Computed values

formula & space group & case & theory & remark & electron affinity χ [eV] \\
\hline
MoSeTe & - & Te_Se[0] (site 1 of 2) in a sheet, 36 atoms/cell & r2SCAN & doubtful & 4.94 \\
WMoSe3Te & C2/m, monoclinic & 2D sheet, 2 layers thick & rev-vdW-DF2 & - & 3.86 \\